Calculations on gaseous SnH3Cl⁺ (doublet, cation of: chlorotrihydridotin) with ωB97X-D3(BJ) yield a shortest Sn-H distance (center to ligand) of 1.672 Å, a longest Sn-H distance (center to ligand) of 1.834 Å, a Sn-Cl distance of 2.353 Å, a smallest Cl-Sn-H angle of 60 degrees, a largest Cl-Sn-H angle of 111 degrees and a smallest H-Sn-H angle of 111 degrees.

With ωB97X-D3(BJ), we obtain for gaseous SnH3(vinyl)⁺ (doublet, rearranged, cation of: trihydrido(vinyl)tin) a shortest Sn-H distance of 1.697 Å and a shortest Sn-C distance of 2.479 Å.